First-principles data

perovskite SrTiO3 with 1 N for O and 1 F for O in 8 formula units, lowest arrangement found, stress-free, space group P1, pseudocubic axes a ≤ b ≤ c by LDA (remark: the same calculation in r2SCAN+rVV10 missed its lab check; functionals disagree on how polar it is; the cell is polar, so this may be a frozen ferroelectric's response; its symmetry isn't settled; omits the quantum motion that keeps real SrTiO3 non-polar) → frequency of the soft mode polarized along a 25 1/cm, soft TO mode frequency for E ∥ b 25 1/cm, wavenumber of the soft transverse optical phonon polarised along c 80 1/cm, soft-mode dielectric strength normalised to the sum over all polar phonons (E ∥ a) 0.14, relative weight of the soft mode in the phonon part of the permittivity (E ∥ b) 0.27, c-axis soft-mode contribution normalized to the c-axis ionic dielectric constant 0.66